MACE-MPA-0 (machine-learned potential) gives Mg2Y4MnCrB2 (I4/mmm) (remark: doubtful: the cell and its end members may not have kept one structure) a mixing enthalpy with respect to P4/mmm MgY2CrB and P4/mmm MgY2MnB of 2.329 meV atom⁻¹.